Calculated properties

1. nickel monophosphide in Pnma, #62, in the RuP lattice: r²SCAN mean distance to the nearest neighbour 2.362 Å, mean distance from the Ni site to its 6 nearest neighbours 2.386 Å
2. Ga5NAs3Bi in R3m, #160: GGA-PBEsol volume 21.9 Å³ per atom